Within r2SCAN, monoclinic Ni6Cu3Al intermetallic in P2_1/m is found to have a number of electrons in occupied 3d states per Ni atom of 8.9, a centre of gravity of the occupied Ni 3d states with respect to the Fermi energy of -1.83 eV, a number of electrons in occupied 3d states per Cu atom of 9.7, a centre of gravity of the occupied Cu 3d states with respect to the Fermi energy of -2.93 eV, a number of electrons in occupied 3p states per Al atom of 2.5 and a centre of gravity of the occupied Al 3p states with respect to the Fermi energy of -4.35 eV.